one In atom on free-standing monolayer 1H-MoTe2 with one Te vacancy in the upper face was studied in r2SCAN+rVV10 (remark: this method missed its lab check), where its adsorption energy at the most stable site, relative to the isolated atom (positive = bound) equals 2.88 eV, its energy at the top of the pass-through barrier, relative to the atom far from the sheet equals 0.82 eV, its energy change on moving one In atom from the bulk to its most stable site equals -0.23 eV, its E_f of the penetration transition state (μ_In = bulk In) equals 3.47 eV, its energy at the most stable site relative to an adatom on the pristine sheet equals -1.61 eV and its relative energy of the pass-through transition state (zero: adatom on pristine sheet) equals 2.09 eV.